Sr4Sc7HfZr4AsS23 (P1) / r²SCAN+rVV10 / density ρ 3.37 g/cc / cohesive energy per atom 5.64 eV per atom
Ca2Sc3RuSn2 (P4/mmm) / DFT (r2SCAN) / formation energy from the elements -0.70 eV per atom
TlScO2(OH)2(110) surface (Pm) / r²SCAN+rVV10 / surface energy per unit area 1.01 J m⁻²
HfGe2O6 (C2/c) / hybrid DFT (HSE06) / mean atomic volume 14.1 Å3/atom
Ta3SiC2 (P63/mmc) / DFT (r2SCAN) / calculated band-gap energy 0.00 eV
BaRh5Sb3 (Cmcm) / r²SCAN+rVV10 / density ρ 9.28 g/cc / energy relative to the most stable decomposition products -14 meV/atom / cohesive energy per atom 5.01 eV per atom / DOS at E_F 0.49 per eV per atom
BeThPO4N (P2_1/c) / DFT (r2SCAN) / incompressibility 164 GPa
KGeTaO5 (P-1) / DFT (r2SCAN) / net spin moment 0.00 Bohr magnetons per atom
Ti3O(0001) surface (P-31c) / DFT (r2SCAN) / surface energy per unit area 1.97 J m⁻²
SrPbMo2O8 (I-4) / r²SCAN+rVV10 / density ρ 5.85 g/cc / energy relative to the most stable decomposition products 0 meV/atom / cohesive energy per atom 5.72 eV per atom
Ag3Ga3Te2O12 (Ia-3d) / hybrid DFT (HSE06) / calculated band-gap energy 1.73 eV
Rb4AsBr3(012) surface (P2_1) / r²SCAN+rVV10 / surface energy per unit area 0.21 J m⁻²
PtZrO4 (P-42_1m) / DFT (r2SCAN) / net spin moment 0.00 Bohr magnetons per atom
Sc2GeTe (R-3m) / DFT (r2SCAN) / mean atomic volume 23.4 Å3/atom
KInS2 (I4/mcm) / HSE06+D3 / formation energy from the elements -1.13 eV per atom
SrScSbS (P4/nmm) / DFT (r2SCAN) / density ρ 4.50 g/cc / energy relative to the most stable decomposition products 57 meV/atom / cohesive energy per atom 4.57 eV per atom / DOS at E_F 0.07 per eV per atom
SrZn4S5 (P2_13) / hybrid DFT (HSE06) / calculated minimum direct band gap 3.35 eV
Rh5Cu (P4/mmm), H interstitial defect / DFT (r2SCAN) (remark: in a cell of 24 atoms) / interstitial hydrogen binding energy -0.11 eV / V(host + one H atom) − V(host) 2.5 Å³
CdSnO2(OH)2 (C2/m) / r²SCAN+rVV10 / modulus of elasticity in shear 30 GPa / tensile modulus 82 GPa
Cd3Te2Cl2 (P4_2/nmc) / r²SCAN+rVV10 / net spin moment 0.00 Bohr magnetons per atom
Cd4Te3S (R3m) / r²SCAN+rVV10 / net spin moment 0.00 Bohr magnetons per atom
NiAu31Tl15PbSb2As2P28 (Pm) / DFT (LDA) / calculated band-gap energy 0.00 eV
GaAlAs2 (Pna21) / DFT (r2SCAN) / modulus of elasticity in shear 45 GPa / tensile modulus 113 GPa
Pb31BiTe32 (Pm-3m) / r²SCAN+rVV10 / modulus of elasticity in shear 23 GPa / tensile modulus 59 GPa
Gd25Rh53 (P-6m2) / DFT (r2SCAN) / modulus of elasticity in shear 62 GPa / tensile modulus 164 GPa
Cd4Al6O13 (I-43m) / the study of doping limits (r²SCAN, against HSE06's band edges) / VBM-referenced Fermi energy at the hole-doping limit 1.43 eV / n-type dopability limit below the conduction-band minimum (CBM) -1.20 eV
Sr7Sn23Sb2O32 (P1), spin-restricted / hybrid DFT (HSE06) / calculated minimum direct band gap 1.13 eV / density ρ 5.62 g/cc
Nd3Si6N11 (P21/c) / hybrid DFT (HSE06) (remark: 4f levels left out) / calculated band-gap energy 3.67 eV
SrAl2Te4 (I422), Sb on Te's site / r²SCAN, against HSE06's band edges / E_C − E_D 1.77 eV / acceptor transition level relative to the valence band maximum 1.07 eV / depth ΔE of the deepest defect level from the closer of E_c and E_v 1.07 eV / acceptor-related emission peak energy 0.75 eV / classical energy barrier to non-radiative capture at the defect 0.36 eV
Na2BiSbSe4 (P2/m) / r²SCAN+rVV10 / shallow-donor binding energy in the hydrogenic effective-mass approximation 1.2 meV / orbit radius of a donor electron in the hydrogenic model 103.4 Å / static dielectric constant for point-charge screening 65.9
Hf3Zr3O10Se2 (Pc) / r²SCAN+rVV10 / mean atomic volume 12.4 Å3/atom
AgBiO2 (R-3m) / r²SCAN+rVV10 / calculated band-gap energy 1.11 eV